Computed values

Q: What does r2SCAN + Kubo-Greenwood on PBEsol geometries give for a random distribution of Mn on the Ru sublattice of Ru in P6₃/mmc (3.1 per 100 lattice sites, begun with parallel moments, atoms at rest, averaged over directions) (remark: functionals differ widely on it; some moments ended antiparallel, which may not be the lowest order; this functional tends to overestimate metals' moments)?
A: The spin-resolved residual resistivity for spin aligned with the starting magnetization is 11 μΩ-cm and the spin-down residual resistivity (spin antiparallel to the initial moments) is 20 μΩ-cm.

Task: estimate the LDA + Kubo-Greenwood on PBEsol geometries result for Ni lattice sites left vacant at random in Ni₃Al in Pm3̄m (5.8 per 100 lattice sites, or 8% of the Ni sites, begun with parallel moments, atoms at rest, averaged over directions) (remark: spin-orbit coupling, which is left out, would probably raise it; any ferromagnetism of this host is weak, and may not be real).
Answer: spin-resolved residual resistivity for spin aligned with the starting magnetization 73 μΩ-cm and spin-down residual resistivity (spin antiparallel to the initial moments) 79 μΩ-cm

Q: What does LDA + Kubo-Greenwood on PBEsol geometries give for randomly located oxygen interstitial defects (O_i) in Co₂Si in Pnma (3.1 per 100 lattice sites, begun with parallel moments, atoms at rest, averaged over directions) (remark: not checked against measurements; may be somewhat high, as the method gives the perfect crystal a resistivity too; unreliable and perhaps mostly an artifact, as the method gives even the perfect crystal a sizable resistivity; the host has few or slow carriers, so it may be off severalfold; any ferromagnetism of this host is weak, and may not be real)?
A: The spin-resolved residual resistivity for spin aligned with the starting magnetization is 210 μΩ-cm and the spin-down residual resistivity (spin antiparallel to the initial moments) is 330 μΩ-cm.